Simulation summary

- Sn₃AgZr₅ (space group P6₃/mcm): DFT-r2SCAN rms displacement along one axis at 0 K (Zr) 0.039 Å, rms displacement along one axis at 0 K (Ag) 0.047 Å, rms displacement along one axis at 0 K (Sn) 0.036 Å